Computed values

a collision-limit estimate on ωB97M-V//PBE0-D3(BJ) with Lindemann falloff gives the gas-phase reaction Zr(N(CH3)2)4 → Zr(N(CH3)2)3(CH3N) + CH3 (remark: not checked against measurements) a log10 of an upper bound on the rate constant in s⁻¹ (300 °C, in 100 Pa of N2) of -12.5.